Computed values

We ran scalar-relativistic r2SCAN on the Rb + Sb system (two neutral atoms in free space) (lowest state found, positive when the dipole vector (− to +) points toward Sb) and found that its dipole moment function μ(R) at R = 0.7 Å is -4.62 D, its dipole moment function μ(R) at R = 0.8 Å is -4.49 D, its dipole moment function μ(R) at R = 0.9 Å is -4.77 D, its dipole moment function μ(R) at R = 1 Å is -5.25 D, its dipole moment function μ(R) at R = 1.1 Å is -5.70 D and its dipole moment function μ(R) at R = 1.2 Å is -6.02 D.
We ran PBE0-D3(BJ)//ωB97X-D3(BJ) on non-resonant production of the fragment ion pair Cr⁺ + OH⁻ by electron impact on gaseous Cr(OH) (remark: not checked against measurements) and found that its 0 K thermochemical threshold energy is 8.96 eV.
We ran PBEsol on rescaled r2SCAN geometries on an isolated 1.18 nm thick (111) slab of Al3Sc in Pm-3m, cubic (thickness: 5 atomic layers, top-side adsorbate: ordered N at 3.5 atoms/nm², temperature: 300 K, transport direction: [1-21]) (remark: not checked against measurements) and found that its ballistic conductance per unit width for a Fermi level shift of -0.2 eV is 5.51 G₀/nm, its ballistic conductance per unit width for a Fermi level shift of -0.1 eV is 5.46 G₀/nm, its ballistic conductance per unit width for a Fermi level shift of +0.1 eV is 4.31 G₀/nm and its ballistic conductance per unit width for a Fermi level shift of +0.2 eV is 4.73 G₀/nm.
When one HCl molecule in amorphous SiO2 (low density) (bottleneck geometry for a single cell: centre to nearest atom of the empty glass 2.35 Å, ring composition 8 Si and 8 O, shortest guest–glass separation H···O 1.83 Å) is calculated with r2SCAN+rVV10 (remark: the glass is a bond-switching model; the top is approximate, as no saddle converged), the hopping distance for the barrier crossing is 4.8 Å, the maximum net displacement of a glass atom in the jump over the barrier is 0.8 Å, the barrier height of that single hop above the higher of its two minima, at coarser numerical settings is 0.61 eV and the single-jump Ea from the more stable side (coarser settings) is 1.03 eV.